Simulation summary

r²SCAN run on Sr2Mg2Ni15 (R-3m, rhombohedral) finished: mean Bader charge (Sr) = 1.29 e, mean Bader charge (Mg) = 1.56 e, mean Bader charge (Ni) = -0.38 e
r²SCAN run on Hf2TiNbC4 (P2/m, monoclinic) finished: states at the Fermi level per eV per atom of its element (Hf 5d) = 0.16, states at the Fermi level per eV per atom of its element (Ti 3d) = 0.32, states at the Fermi level per eV per atom of its element (Nb 4d) = 0.35, states at the Fermi level per eV per atom of its element (C 2p) = 0.15
r2SCAN+SOC run on C10H16ClN3O3 (P-1, triclinic) finished: valence spin splitting = 0.00 meV, valence spin splitting coefficient α = 0.00 eV Å, conduction spin splitting = 0.00 meV, conduction spin splitting coefficient α = 0.00 eV Å
r²SCAN run on Au7GaAl2 (C2/c, monoclinic) finished: states at the Fermi level per eV per atom of its element (Au 5d) = 0.075, states at the Fermi level per eV per atom of its element (Ga 4s) = 0.11, states at the Fermi level per eV per atom of its element (Ga 4p) = 0.29, states at the Fermi level per eV per atom of its element (Al 3p) = 0.29
r²SCAN run on Ba2AuN2 (C2/c, monoclinic) finished: formation energy = -0.7 eV/atom
r2SCAN+rVV10 run on ReOF3 (P4_2/mnm, tetragonal) finished: mean Bader basin volume (Re) = 9.7 Å³, mean Bader basin volume (O) = 11.9 Å³, mean Bader basin volume (F) = 13.2 Å³
r²SCAN run on Ca2GaSn2 (C2/m, monoclinic) finished: volume = 27 Å³/atom
r2SCAN+rVV10 shifted to the HSE06 gap run on Ag2CuVTe4 (P-42m, tetragonal) finished: refractive index at long wavelengths = 3.18, electronic permittivity = 10.1, refractive index at 589 nm = 3.36, birefringence at long wavelengths = 0.172, birefringence at 589 nm = 0.902, onset of direct absorption at 1 per μm = 1.54 eV